## Al3Ni2 in P-3m1, #164, tungsten diffusion by exchange with a vacancy, substitutional on the Al site, paired with V_Al
PBEsol on r2SCAN geometries results
remark: not checked against measurements
E_b(solute–vacancy), with E_b > 0 for attraction: 0.13 eV